Computed values

Y12Ni6Si in Im-3 by r2SCAN => ΔEf -0.33 eV per atom